## AlSb (F-43m) with Mg on 3.12% of the Al sites (5.4×10²⁰ cm⁻³), periodic array of neutral dopants, at the undoped r2SCAN+rVV10 lattice, site symmetry -43m
r²SCAN results
remark: not checked against measurements
average Mg nearest-neighbor distance: 2.746 Å
distance of Mg from the ideal lattice position: 0.00 Å
mean radius R_1 of the replaced atom's first coordination shell in the dopant-free host: 2.667 Å